Calculated properties

- FePd [#187]: EAM (force field) bulk modulus 160 GPa
- BiS3Sb, isolated sheet, biaxial strain ε∥ = +1.5%: DFT (PBE) (remark: doubtful) electron affinity 5.49 eV